DFT results

- monoclinic Ca7 Co4 N12 Na5 (#6): DFT-r2SCAN largest atomic magnetic moment 1.65 Bohr magnetons, J_s 0.00 T, ferromagnetic stabilization energy relative to the lowest competing magnetic order -9 meV per magnetic atom
- triclinic As12 Tc1 W5 (#2), (001) surface: RPBE H adsorption energy (RPBE) 0.01 eV, OH adsorption energy (RPBE) 0.37 eV, RPBE adsorption energy difference ΔE_H − ΔE_OH -0.37 eV
- triclinic Bi25 In27 O1 (#1): r2SCAN+rVV10 bulk modulus K 34 GPa
- monoclinic Ge1 Sr4 Te2 (#9): r2SCAN+rVV10 formation energy from the elements -1.41 eV atom⁻¹
- monoclinic Ag1 I3 Li2 (#12): r2SCAN+rVV10 G-modulus 14 GPa, E-modulus 36 GPa
- tetragonal In2 Mg1 Sb4 Sn1 (#121): r2SCAN+rVV10 mean atomic volume 34.5 Å³/atom
- cubic Ga3 In1 Sb4 (#215), (110) surface: r2SCAN+rVV10 surface energy per unit area 0.63 J m⁻²
- MoB4 (R-3m): DFT-r2SCAN ρ 5.60 g/cm3, energy above the convex hull of competing phases 49 meV/atom, cohesive energy (E_coh) 6.28 eV atom⁻¹, DOS at E_F 0.16 per eV per atom; vs experiment: MoB4 (hexagonal): density = 6.18 g/cm³ (theoretical density)
- Ta2CN (I41/amd), (100) surface, slab: large: learned potential, on a structure that it relaxed and DFT didn't MLIP adsorption energy of H (MLIP-relaxed structure, no DFT relaxation) -0.22 eV, MLIP adsorption energy of S (MLIP-relaxed structure, no DFT relaxation) -1.23 eV, hydrogen adsorption energy minus sulfur adsorption energy from a machine-learning force field (MLFF), on an MLFF-optimised structure not optimised by DFT 1.02 eV
- tetragonal Ta1 Te4 Ti4 (#87): DFT-r2SCAN ρ 6.95 g/cm3, energy above the convex hull of competing phases -18 meV/atom, cohesive energy (E_coh) 4.72 eV atom⁻¹
- triclinic Ag3 Au1 O4 Si1 (#2): DFT-HSE06 computed smallest direct band-gap energy E_g,dir 2.22 eV, computed E_g (with SOC) 1.84 eV
- CdGaAlGeP4 (I-4): DFT-r2SCAN mean atomic volume 21.4 Å³/atom